crystal; space group; method; effective mass of electrons [m₀]
Pu3CdRb2O12; P1, No. 1; r2SCAN; 5.20
InBi3Te6; Cmc2_1, No. 36; r²SCAN+rVV10; 0.19